Calculated properties

We ran ωB97M-V/C-PCM//B3LYP-D4 on the aqueous-phase hydrolysis of the Ti-O linkage by H<sub>3</sub>O⁺ in the Ti(OH)<sub>3</sub>-OTi(OH)<sub>3</sub> cluster representing TiO<sub>2</sub> (6 further explicit waters, etchant at 1 mol/L, hydrolysis) (remark: this method missed its lab check; includes the metal's uptake of water; the metal may hold too few waters; forms with a further bridge, which can be much lower, were left out) and found that its free energy of the pre-reaction complex with respect to the isolated reactants at 25 °C is -49.4 kJ mol⁻¹, its Gibbs energy of activation Δ‡G from separated reactants (titanium–oxygen bond cleavage, T = 25 °C) is 5.7 kJ mol⁻¹ and its G<sub>rel</sub> of the product complex (25 °C, reference: infinitely separated reactants) is -12.4 kJ mol⁻¹.
We ran PBEsol (partly with r²SCAN force constants) + T-matrix and Boltzmann transport on C incorporated on the Zn sublattice in ZnTe (neutral, 1e20 defects/cm³) (remark: the same calculation in r2SCAN missed its lab check; from a small supercell, whose images affect the defect strongly) and found that its reduction in lattice thermal conductivity at 300 K is 49 % and its excess thermal resistivity at 300 K is 45 m K/kW.
When Be migration by the vacancy mechanism in Cu (Fm-3m) (on Cu's site, paired with a vacancy of Cu) is calculated with optB86b-vdW on r²SCAN geometries (remark: not checked against measurements), the E<sub>m</sub> (3D) is 0.56 eV, the highest transition-state energy among the impurity hops, referenced to the ground-state impurity–vacancy complex is 0.55 eV and the solute–vacancy binding energy (positive = attractive) is 0.02 eV.
When K incorporated on the Ga sublattice in GaN (charge -1, spin 1/2, about Cs symmetry, nucleus: K with 5 N at 2.33 to 3.12 Å, part of the defect, 2.33 Å from the atom with the most spin) is calculated with PBEsol on HSE06 geometries (remark: the isotropic part lacks core polarization), the ³⁹K isotropic hyperfine parameter a is -4.57 MHz and the anisotropic ³⁹K hyperfine constant b (A∥ = a + 2b) is 7.51 MHz.
We ran transition-state theory with Eckart tunneling on r²SCAN-D4//ωB97X-D3(BJ) on the bimolecular oxidative-addition reaction between Ir(CH<sub>2</sub>CHCH<sub>2</sub>)(CO)<sub>3</sub>(g) and HI(g) producing IrH(CH<sub>2</sub>CHCH<sub>2</sub>)I(CO)<sub>3</sub>(g) (remark: the same calculation in ωB97M-V missed its lab check on rates; part of the path wasn't followed, so the barrier may be higher; may be far slower at low pressure) and found that its base-10 logarithm of the limiting high-pressure rate constant k<sub>∞</sub> in cm³ molecule⁻¹ s⁻¹ at 100 °C is -17.3, its base-10 logarithm of the limiting high-pressure rate constant k<sub>∞</sub> in cm³ molecule⁻¹ s⁻¹ at 200 °C is -16.4, its base-10 logarithm of the limiting high-pressure rate constant k<sub>∞</sub> in cm³ molecule⁻¹ s⁻¹ at 300 °C is -15.8 and its base-10 logarithm of the limiting high-pressure rate constant k<sub>∞</sub> in cm³ molecule⁻¹ s⁻¹ at 400 °C is -15.4.
We ran r²SCAN+rVV10 on a 6-layer stack of WS2 in AbA BcB AbA CaC BcB CaC stacking (sites lettered from the bottom, anions in capitals) (remark: not checked against measurements) and found that its calculated electronic band gap is 1.19 eV.
When an O atom (in CO; bonded to C; O-C 1.14 Å) of the adsorbed product of the step Co(C5H5)(CO)* → Co(C5H5)* + CO* (earlier: CoCp(CO)2 dissociates at its bond to CO) on bare Al(111) surface (coverage 0.91 per nm²) is calculated with RPBE ΔSCF on r²SCAN+rVV10 geometries (remark: its lab check passed, but had no case like this; the product may have lower forms), the BE(O 1s) relative to the Fermi edge with single-line experimental calibration is 532.59 eV.
We ran PBE0-D3(BJ) on r²SCAN+rVV10 geometries on the reaction In-O + NH3 → In-NH2 + H-O of one molecule with one In-O bond in InGaZnO<sub>4</sub> in non-crystalline form (at one 2.14 Å bond picked as typical, with the attacked In bonded to 6 O, and the leaving O to 1 Ga and 2 In at angles of 120° and 131° to the bond) (remark: the same calculation in r2SCAN+rVV10 missed its lab check on reaction energies; a learned potential made the glass; other bonds change too; the search is unsure in glasses with a metal) and found that its Δ<sub>r</sub>E relative to the infinitely separated molecule and glass, negative if exoergic is 1.31 eV.
When a Ga dangling bond (backed by three N) near the interface of Al2O3 on Al0.25Ga0.75N(0001) (0.9 Å into the Al0.25Ga0.75N from interface 1, the Ga face, (0001), of Al0.25Ga0.75N against Al2O3, total charge 0, reaction: Ga• + HCl → Ga-Cl + H) is calculated with RPBE (remark: one path at one site in one model; not checked against measurements), the ΔE of reaction, isolated reactants to isolated products is 2.47 eV.
We ran harmonic transition-state theory on RPBE//rev-vdW-DF2 on the reaction H2* → 2 H* on Al-terminated Al3Ta(110) precovered with 21.5 H per nm² (1.4 nm² cell) (remark: the layer rearranges into a higher form than its reference, and a lower one may exist; the barrier may be too high, as the path starts above the reactants' lowest state; the layer is metastable; the products may have a lower form, or attract) and found that its log10 of the reverse reaction rate per site in s⁻¹ at unit coverages and 300 °C is 7.6.
When gaseous Se(SiMe3)Cl (name: chloro(trimethylsilyl)selenium) is calculated with binary-encounter-Bethe (BEB) theory on G0W0 levels//ωB97X-D3(BJ) (remark: not checked against measurements), the σ<sub>ion</sub> (total, electron impact, 10 eV) is 0.297 Å², the σ<sub>ion</sub> (total, electron impact, 12 eV) is 1.18 Å², the σ<sub>ion</sub> (total, electron impact, 15 eV) is 3.69 Å², the σ<sub>ion</sub> (total, electron impact, 20 eV) is 8.89 Å², the σ<sub>ion</sub> (total, electron impact, 30 eV) is 15.7 Å² and the σ<sub>ion</sub> (total, electron impact, 50 eV) is 20.5 Å².
When the elementary step CHC* + * → CH* + C* on Rh(100) is calculated with rev-vdW-DF2, the r‡(C–C), breaking bond is 1.92 Å, the magnitude of the imaginary frequency at the transition state in the rigid-slab approximation is 327 cm-1, the net charge on the adsorbate at the saddle point (Bader partitioning) is -0.63 e and the ZPVE correction to the forward barrier height is -0.05 eV.
When the etch reaction 1/2 Ga2O3(s) + 3 HCl(g) + 2 PEt3(g) → GaCl3(PEt3)2(g) + 1.5 H2O(g) of bulk solid Ga<sub>2</sub>O<sub>3</sub> (C2/m) is calculated with r²SCAN+rVV10, the overall reaction energy per atom removed is -2.40 eV.
We ran r²SCAN on HSE06 geometries on Ge incorporated on the Al sublattice neighboring interstitial O in α-Al<sub>2</sub>O<sub>3</sub> (charge 0, spin 1/2, about C1 symmetry) (remark: this charge is never the stable one) and found that its sum of Al atomic spin populations is -0.01 electrons, its sum of Ge atomic spin populations is -0.01 electrons and its sum of O atomic spin populations is 1.02 electrons.
We ran r²SCAN+rVV10//rev-vdW-DF2 on the reaction Al(Me-amd)(CH3)2* → Al(Me-amd)(CH3)* + CH3* on Al/Cu-terminated η2-CuAl(001) (axes b < c < a) (Me-amd: N,N'-dimethylacetamidinate) (remark: the same calculation in rev-vdW-DF2 missed its lab check) and found that its forward activation barrier from the adsorbed reactant is 0.34 eV and its apparent activation energy relative to the gas-phase reactant is -1.64 eV.
We ran HISS on C incorporated on the Si sublattice neighboring C incorporated on the Si sublattice in beta-Si<sub>3</sub>N<sub>4</sub> (net spin 1 μB at charge +1 and 0 μB at charge 0, in a metastable form at charge +1) (remark: the pair isn't bound at some charges; such values missed their lab check) and found that its vertical transition energy for radiative electron capture, initial charge state +1 is 4.37 eV, its vertical photoionisation energy for electron release from charge state 0 is 6.33 eV, its vertical luminescence energy for valence-band hole capture, initial defect charge 0 is 0.29 eV and its vertical optical transition energy for hole ionization at q = +1 is 2.25 eV.
We ran RPBE on r²SCAN geometries on Sb diffusing interstitially in NbN (#187) (remark: not checked against measurements) and found that its ΔE (true interstitial − most stable form, on a host atom's site) is 1.92 eV.
We ran optB88-vdW//rev-vdW-DF2 on the reaction Ir(MeCp)(cod)* → Ir(MeCp)* + cod* on Ir(111) precovered with 7.4 O per nm² (1.61 nm² cell, cod: 1,5-cyclooctadiene) (remark: the same calculation in rev-vdW-DF2 missed its lab check on clean surfaces' barriers; includes a transfer of charge that depends on the cell, and is probably overstated; DFT didn't follow the whole path) and found that its forward activation barrier from the adsorbed reactant is 1.77 eV.
When the reaction Si-O + HBr → Si-Br + H-O of one molecule with one Si-O bond in amorphous SiO2 with one OH group to six Si (modelled as Si36O75H6) (at one 1.63 Å bond picked for a low transition state, with the attacked Si bonded to 4 O, and the leaving O to 2 Si at an angle of 136° to the bond) is calculated with PBE0-D3(BJ) on r²SCAN+rVV10 geometries (remark: the same calculation in r2SCAN+rVV10 missed its lab check on reaction energies; the glass is a bond-switching model), the Δ<sub>r</sub>E relative to the infinitely separated molecule and glass, negative if exoergic is 0.09 eV.
We ran DFT-HSE06 on the oxygen interstitial (O_i) in the vicinity of the interface between HfO<sub>2</sub>/SiO<sub>2</sub> and Si<sub>0.75</sub>Ge<sub>0.25</sub>(001) coherently strained to silicon (0.9 Å into the amorphous SiO2 from interface 1, the upper (001) face of Si0.75Ge0.25 against SiO2, bonded to 2 Si at charge 0, bonded to 2 Si at charge -2) (remark: one site in one model; the defect moves or rebonds away from this site; its depth differs with its charge) and found that its total spin moment in charge state -2 is 0.00 μ_B, its nearest-neighbour distance of the O atom (O–Si), q = -2 is 1.585 Å and its IAO charge on the oxygen atom (q = -2) is -0.92 e.
We ran DFT-HSE06 on interstitial H near the interface of HfO2/SiO2 on Si(110) (0.6 Å into the Si from interface 1, the upper (110) face of Si against SiO2, bonded to 1 Si at charge +1, bonded to 1 Si at charge -1) (remark: one site in one model; a metastable level; its depth differs with its charge; this method missed its lab check; includes rebonding) and found that its ΔQ = (Σ m<sub>i</sub> ΔR_i²)^½ between charge states 0 and -1 is 8.1 amu^½ Å.
We ran r²SCAN with semicore states on an In atom (bonded to 6 O at 2.10 to 2.31 Å) in amorphous In-Ga oxide (In:Ga = 1:5) (defect-free, quenched sample 6) (remark: such values missed their lab check, which had only other elements; a learned potential made the glass; the sign means little, as η is near 1) and found that its C_Q(¹¹⁵In) is -176 MHz.
We ran transition-state theory on ωB97M-V//r²SCAN+rVV10 on the etch step (*Ge)3GeBr + H2O(g) + H2O(g) → (*Ge)3Ge(OH) + HBr(g) + H2O(g) (H2O replacing Br, with a second H2O as the proton's relay) on Ge(111) covered by 1 ML Br (one per top Ge atom) (1.25 nm² cell) (remark: r2SCAN+rVV10 missed its lab check on barriers; a higher saddle may lie on the way) and found that its log10 of the kinetic constant in s⁻¹ for the adsorbed molecule passing over the barrier at 25 °C is -14.5, its log10 of the kinetic constant in s⁻¹ for the adsorbed molecule passing over the barrier at 250 °C is -4.8 and its log10 of the kinetic constant in s⁻¹ for the adsorbed molecule passing over the barrier at 600 °C is 0.2.
When a Ti monovacancy in anatase (TiO<sub>2</sub>) (net spin 1 μB at charge -1 and 0 μB at charge -2, in a metastable form at charge -2) is calculated with DD-r²SCAN + one-dimensional multiphonon theory with HSE06 coupling (remark: one charge is never the lowest (negative U); such values missed their lab check badly, and real capture can be far faster), the electron capture cross section by direct multiphonon emission at 300 K for the defect in charge state -1 is 2.4e-16 cm².
When the gas-phase ion-pair formation e⁻ + Co(acac)(CO) → Co(acac)⁻ + CO⁺ + e⁻ (acac: acetylacetonato) is calculated with ωB97M-V//ωB97X-D3(BJ) (remark: not checked against measurements), the 0 K thermochemical threshold energy is 15.48 eV.
We ran HISS on F incorporated on the O sublattice neighboring an In monovacancy in bixbyite In<sub>2</sub>O<sub>3</sub> (#206) (on the In site with 6 O neighbours at a mean 2.19 Å, net spin 1 μB at charge -1 and 0 μB at charge -2) (remark: one charge is never the lowest (negative U); the host also self-traps holes; such values missed their lab check) and found that its vertical luminescence energy for valence-band hole capture, initial defect charge -2 is 0.90 eV and its vertical optical transition energy for hole ionization at q = -1 is 3.53 eV.
We ran r²SCAN+rVV10 on the reaction N-H* + Sn(NMe2)4 → N-Sn(NMe2)3* + HNMe2 (first ligand exchange) on TiN(111) with a full monolayer of NH in the next-layer N positions (0.93 nm² cell) (remark: not checked against measurements) and found that its net reaction energy including product desorption, from separated reactants to separated products is -1.06 eV, its reaction energy to the adsorbed product state, referenced to the separated reactants, before desorption is -1.51 eV and its E<sub>des</sub> of the gaseous product is 0.45 eV.
We ran RPBE on r²SCAN geometries on Nb on Mo's site in MoP (P-6m2) (remark: not checked against measurements) and found that its Nb impurity formation energy, referenced to bulk Nb and bulk Mo is -0.58 eV.
We ran optB86b-vdW on r²SCAN geometries on Co on Si's site in NiSi2 (Fm-3m) (rich limits set by the pure elements or spontaneous vacancies, ignoring other compounds) (remark: not checked against measurements) and found that its Co impurity formation energy in the Ni-rich limit, referenced to bulk Co is -0.67 eV and its Co impurity formation energy in the Si-rich limit, referenced to bulk Co is -0.18 eV.
When an O atom (bonded to C; 3.7 Å above the adsorbate-free surface's top heavy atom; one of 3 alike) of intact adsorbed Mo(CO)6 on hydroxylated (0001) surface of wurtzite ZnO with 5.6 bridging OH groups per nm² (coverage 0.92 per nm²) is calculated with HSE06 ΔSCF on r²SCAN+rVV10 geometries (remark: its lab check passed, but had no case like this; the slab has an unscreened polarization field; the slab's own field lowers the top's lines by roughly 0.2 eV against the substrate's; a bond of the surface opens), the O 1s BE (vs. E<sub>vac</sub> of the adsorbate-free surface, one-point calibration to experiment) is 536.31 eV and the binding energy offset of the oxygen 1s photoemission peak from the substrate's own peak is 3.19 eV.
We ran harmonic transition-state theory on rev-vdW-DF2 on the conversion of adsorbed NH<sub>3</sub> to adsorbed NH<sub>2</sub> plus adsorbed hydrogen on Ru(10-15) covered beforehand by 1.2 DMBD per nm² (1.69 nm² cell, dmbd: 2,3-dimethylbutadiene) (remark: this method missed its lab check on clean surfaces' barriers; any barrier to entering the layer is left out) and found that its log10 of the reactive sticking probability at 300 °C, assuming no blocking by the layer is 0.0.
We ran harmonic transition-state theory on RPBE//rev-vdW-DF2 on the reaction of adsorbed Ti(CH<sub>3</sub>)Cl<sub>3</sub> with adsorbed SiI<sub>3</sub> to adsorbed Ti(CH<sub>3</sub>)Cl<sub>2</sub> and adsorbed SiClI<sub>3</sub> on Si-terminated C49-TiSi<sub>2</sub>(021) (axes a < c < b) (remark: an adsorbed state has a lower form, perhaps behind a barrier; the surface itself rearranges; an adsorbate has partly split; DFT didn't follow the whole path) and found that its log10 of the site-normalized forward rate constant in s⁻¹ at unit coverages, 200 °C is 5.9, its log10 of the site-normalized forward rate constant in s⁻¹ at unit coverages, 300 °C is 7.0 and its log10 of the site-normalized forward rate constant in s⁻¹ at unit coverages, 400 °C is 7.8.